First-principles data

GGA-PBEsol predicts that stannite copper cadmium tin selenide has a T$_{m}$ of 745.6 K. As measured, Cu2CdSnSe4 (I-42m) has a melting point of 780 °C (tetragonal, incongruent).
GGA-PBEsol predicts that silver gallium telluride (AgGaTe$_{2}$) [I$\bar{4}$2d] has a T$_{m}$ of 788.5 K. In the lab, it shows a melting point of 993 K.
r²SCAN predicts that B1 sodium chloride has a T$_{m}$ of 1040 K. In experiments on it, the melting point is 801 °C (approximate).